First-principles data

the homogeneous gas reaction in which IrCl(CO)₃ oxidatively adds CH₃CH₂I to afford Ir(C₂H₅)ClI(CO)₃ was studied in r²SCAN-D4//ωB97X-D3(BJ) (remark: the same calculation in ωB97M-V missed its lab check on activation energies; backside and radical paths weren't searched), where its ΔH‡(298 K) relative to separated reactants on the singlet surface equals 121.3 kJ/mol.